DFT results

compound; space group; case; method; remark; result
O6 Sr1 V2; C2/m, #12; Ag dopant on a Sr site, on 1 of 6 sublattice sites; r2SCAN+D3(BJ); -; "net spin magnetic moment per cell 1 μ_B; highest spin moment of any atom 0.428 μ_B"
Ba3 Nb2 O9 Sr1; P3̄m1, #164; -; vdW-DF-C09; doubtful; harmonic average of the effective mass of holes over crystal directions 1.706 m0
F5 K1 Na1 Nb1 O1; P4/nmm, #129; neutral Na monovacancy, 36 atoms per supercell; BLYP; -; "calculated widest band gap in the vicinity of the Fermi level 4.355 eV; calculated occupied-unoccupied gap 0.000 eV"
C2 Ge1 V4 Zn1; P6̄m2, #187; S dopant on a C site, on 1 of 8 sublattice sites; rVV10; -; DOS near EF (about ±0.4 eV) 0.675 states/eV per atom
Al2 Ba1 S2 Se2; Cccm, #66; As dopant on a S site, on 1 of 8 sublattice sites; DD-r2SCANH; -; "calculated occupied-unoccupied gap 2.103 eV; net spin magnetic moment per cell 1 μ_B; highest spin moment of any atom 0.365 μ_B"
Ca1 Pt2 Y1(110) surface; Amm2, #38; film 10.0 angstroms in thickness; optB88-vdW; doubtful: it includes the strain energy of another functional's geometry; E_surf 1.15 J/m2
Ba2SrPbSe4; P2/m; neutral Se vacancy (next to 3 Ba, 2 Pb and 1 Sr), 32-atom cell, from the pure elements; r2SCAN; -; defect formation enthalpy ΔHf 4.03 eV
Mo2 Si6 W1(001) surface; Fmmm, #69; film 13.6 angstroms in thickness; r2SCAN+SOC; -; WF 4.12 eV
Hf4 Pd1 Sb1 Ti2; Pm, #6; -; HSE06; -; "polycrystalline shear wave velocity 2.320 km/s; Debye temperature (elastic) 286.5 K"
Nb2Si3C5; P3m1; -; LDA; -; DOS near EF (about ±0.4 eV) 0.352 states/eV per atom
S7 Ta1 Te1 W3; P3m1, #156; Br dopant on a S site (site 4 of 7), on 1 of 28 sublattice sites; r2SCAN+D3(BJ); -; "lattice constant a 3.255 Å; cell parameter along the c axis 25.19 Å; average distance from the dopant site to its 3 nearest neighbors 2.640 Å; volumetric strain based on volume per atom 0.602 %"
Bi1 Ca2 O6 Sc1; P2₁/c, #14; Sn dopant on a Bi site, on 1 of 4 sublattice sites; r2SCAN+D3(BJ); -; "calculated widest band gap in the vicinity of the Fermi level 2.664 eV; calculated occupied-unoccupied gap 0.000 eV"
Ag1 O2 Yb1; R3̄m, #166; neutral H interstitial, 28-site supercell, all Δμ = 0 relative to the elemental phases; PBEsol; -; defect formation enthalpy ΔHf -0.58 eV
Nb3 Rh1(110) surface; Fm3̄m, #225; film 4.5 angstroms in thickness; PBEsol; -; E_surf 2.36 J/m2
Co2 Ni1 Si5 V1(112̄0) surface; P3m1, #156; film 3.8 angstroms in thickness; PBEsol; -; E_surf 2.10 J/m2
Al1 O6 Ta2(001) surface; P4₂/mnm, #136; film 17.9 angstroms in thickness; r2SCAN+SOC; -; calculated minimum direct energy gap 1.188 eV